Computed values

Crystal  Symmetry  Functional  Remark  Result
Mn2YBiO6  R3  PET-OMat-S (machine-learned potential)  -  shear modulus (Hill average) 56.93 GPa; Young's modulus (Hill average) 146.1 GPa; elastic constant C11 227.2 GPa; elastic constant C12 114.6 GPa; elastic constant C13 65.10 GPa; elastic constant C33 129.0 GPa
tetragonal perovskite SnTiO3  -  PET-OMAD-S (machine-learned potential)  -  shear modulus (Hill average) 44.21 GPa; Young's modulus (Hill average) 112.5 GPa; elastic constant C11 201.1 GPa; elastic constant C12 85.56 GPa; elastic constant C13 61.28 GPa; elastic constant C33 66.81 GPa
CdHg4Zn3Te8  R3m  PET-OMat-S (machine-learned potential)  -  shear modulus (Hill average) 15.71 GPa; Young's modulus (Hill average) 41.13 GPa; elastic constant C11 59.42 GPa; elastic constant C12 24.41 GPa; elastic constant C13 21.97 GPa; elastic constant C33 67.75 GPa
Zn3CdHg2Se4Te2  Cm  MACE-MPA-0 (machine-learned potential)  -  shear modulus (Hill average) 16.02 GPa; Young's modulus (Hill average) 42.78 GPa; highest zone-centre vibration of the computed cell 186.7 cm⁻¹; energy of mixing from Cd2HgSe2Te and Zn2HgSe2Te in the P3m1 structure 6.701 meV/atom; Poisson's ratio (Hill average) 0.335; longitudinal speed of sound in a polycrystal 3.254 km/s
Ta2WMoN4  Amm2  PET-OMat-S (machine-learned potential)  -  shear modulus (Hill average) 184.1 GPa; Young's modulus (Hill average) 470.0 GPa; Poisson's ratio (Hill average) 0.276; longitudinal speed of sound in a polycrystal 6.607 km/s; transverse speed of sound in a polycrystal 3.674 km/s; elastic Debye temperature 554.3 K
HfCuAl2  P4/mmm  PET-OMat-S (machine-learned potential)  -  shear modulus (Hill average) 65.05 GPa; Young's modulus (Hill average) 163.6 GPa; elastic constant C11 174.9 GPa; elastic constant C12 76.63 GPa; elastic constant C13 83.03 GPa; elastic constant C33 175.5 GPa
MgMnPd4Au2N2  I4/mmm  PET-OMat-S (machine-learned potential)  not the ground state  shear modulus (Hill average) 49.43 GPa; Young's modulus (Hill average) 133.4 GPa; elastic constant C11 206.2 GPa; elastic constant C12 137.2 GPa; elastic constant C13 105.8 GPa; elastic constant C33 223.0 GPa
ScRhNiZn  F-43m  PET-OMat-S (machine-learned potential)  -  shear modulus (Hill average) 49.49 GPa; Young's modulus (Hill average) 132.5 GPa; elastic constant C11 173.6 GPa; elastic constant C12 118.7 GPa; elastic constant C44 73.44 GPa; Poisson's ratio (Hill average) 0.339